When an O atom (bonded to 3 In and 1 Ga; 2.16 Å from the defect) at an O vacancy holding one H (charge +1; as H on metal; the missing O was bonded to 4 In; nearest metals In at 2.0 Å, In at 2.3 Å, In at 2.4 Å, In at 2.4 Å and In at 3.4 Å) in amorphous In-Ga-Zn-O (In:Ga:Zn = 3:1:2) is calculated with DFT-r2SCAN (remark: not checked against measurements; a learned potential made the glass; the structure isn't a minimum in HSE06; includes a lasting rearrangement of the glass; without the cell's charged background, about 0.2 eV higher per unit of positive charge; with the core hole its sign may differ), the O 1s XPS binding energy shift (initial-state approximation) referenced to the mean of all O sites in the defect-free film is 0.48 eV and the initial-state chemical shift of the O 1s XPS binding energy from the same atom's defect-free value is -0.13 eV. When a Ga atom (bonded to 5 O; to 4 O without the defect; 3.89 Å from the defect) at an O vacancy holding one H (charge -1; as H on metal; the missing O was bonded to 3 Ga; nearest metals Ga at 2.1 Å, Ga at 2.2 Å, Ga at 2.3 Å, Ga at 3.1 Å and Ga at 3.7 Å) in amorphous oxide of In and Ga in the atomic ratio 1:5 is calculated with HSE06 on r2SCAN geometries (remark: such values missed their lab check; a learned potential made the glass; metals trap two of the electrons, and in HSE06 such forms are almost never as stable as charge +1; includes a lasting rearrangement of the glass), the C_Q (e²qQ/h) of ⁷¹Ga is 24.6 MHz. When the reaction N-H* + AlMe2(OiPr) → N-AlMe(OiPr)* + CH4 (first ligand exchange) on beta-Si3N4 (0001) surface, 6.0 NH2/nm² + 6.0 NH/nm² (surface supercell of 1.50 nm²) is calculated with r2SCAN+rVV10 (remark: not checked against measurements), the E_ads before reaction (negative = bound) is -1.84 eV, the E(separated products) − E(separated reactants) is -1.48 eV, the energy of the separated products relative to the separated reactants, at the best site found is -2.33 eV, the reaction energy to the adsorbed product state, referenced to the separated reactants, before desorption is -1.67 eV and the desorption energy E_des (gaseous product) is 0.19 eV. When the band of the umbrella of SiH3 bonded to O (one mode per cell) at the reacting site before the step O-SiH3* + H2O → O-SiH2(OH)* + H2 (earlier: SiH3(NiPr2) binds at O-H and loses NiPr2 as HNiPr2) on α-cristobalite SiO2(101) slab bearing 4.9 single silanols (≡Si-OH) per square nanometer of surface (simulation cell of 1.6 nm²) is calculated with r2SCAN+rVV10 (remark: such values missed their lab check in r2SCAN+rVV10), the harmonic normal-mode frequency is 996 cm^-1 and the harmonic frequency with H replaced by D is 773 cm^-1. We ran r2SCAN on r2SCAN+rVV10 geometries on an F atom (in C2F3O2; bonded to C; one of 3 alike) of reacted CF3COOH (split into C2F3O2 (on Hf) and H (on O)) on hydroxylated monoclinic HfO2(-111) surface (2.3 terminal OH/nm², 2.3 bridging OH/nm²) (coverage 0.76 × 10¹⁴ cm⁻²) (remark: other products may be lower) and found that its atoms-in-molecules (AIM) charge on F in the ground state is -0.67 e, its Bader charge on core-ionised F, counting the hole's positive charge is 0.07 e and its adsorbate's uptake of Bader electrons in response to core ionisation (overstates the charge transfer) is 0.11. We ran DFT-r2SCAN on off-center Cl on Si's site in ScSi (Cmcm) (remark: not checked against measurements) and found that its defect formation energy relative to the lowest-energy Cl site at the Sc-rich limit where a native defect becomes spontaneous is 0.00 eV, its defect formation energy relative to the lowest-energy Cl site at the Si-rich limit where a native defect becomes spontaneous is 0.87 eV and its formation energy relative to the most stable Cl site, at the midpoint of the chemical potential range is 0.00 eV. We ran r2SCAN+rVV10 on an individual Ru ad-atom on Ru(0001) whose topmost layer has one in four atoms replaced by Pt (remark: the added element's arrangement is assumed) and found that its d_min(adatom–Ru) at the saddle point of the lowest-energy hopping path is 2.35 Å, its vertical distance above the clean surface's outermost atom at the saddle of the minimum-barrier hop is 1.90 Å, its Bader charge at the saddle point of the lowest-barrier hop is 0.21 e and its size of the adatom's Hirshfeld spin moment at the activated state of the easiest hop is 2.44 μB. We ran ωB97X-D3(BJ) on the transition state (TS) of Al(CH3)3(g) + cyclo[OSiH2OSiH2OSiH2](g) → Al(OSiH2OSiH2OSiH2CH3)(CH3)2(g) (singlet path; second reactant: a molecular model of a siloxane ring of three Si; surface modeled: silica) and found that its imaginary frequency ν‡ (absolute value) is 174 cm^-1, its additional inter-reactant Al–Si bond distance is 2.83 Å, its Mayer bond index of the additional Al–Si bond joining the two reactants is 0.12 and its Hirshfeld group charge Q of the atoms originating from the first reactant is 0.08 e. We ran r2SCAN+rVV10 on the removal of one surface atom as SiO(g) on Si0.5Ge0.5(100)-(2×1), with one Cl on each dimer atom, after adsorbing 19.6 O per nm² (1.23 nm² cell) (remark: not checked against measurements; a rebuilt layer, which a real surface needn't reach; an upper bound; one random arrangement of the alloy) and found that its minimum removal energy over the sites sampled, any ligands coming from the surface is 6.38 eV. We ran CCSD(T)//ωB97X-D3(BJ) on the reaction GeCl2Br2(g) + e⁻ → GeCl2Br(g) + Br⁻(g) (remark: not checked against measurements) and found that its thermodynamic threshold energy at 0 K is -0.09 eV. We ran r2SCAN+rVV10 on antipolar orthorhombic (Pbca) ZrO2 doped with 6.25 cat.% Gd, charge-compensated by oxygen vacancies on 1.56% of the O sites (epitaxially strained to the (111) plane of the polar phase at +3% biaxial strain, in its own lowest-energy orientation, single Zr30Gd2O63 SQS) (remark: not checked against measurements) and found that its energy difference ΔE w.r.t. the monoclinic (m) film is 24.2 meV per formula unit. We ran RPBE on r2SCAN geometries on an Ir atom occupying an W site in amorphous W4N (site-averaged) (remark: not checked against measurements; a learned potential made the glass; other atoms move most in some hops; sites were chosen for an easy hop of the host's atom) and found that its hopping barrier to a neighbouring vacant W site is 0.77 eV.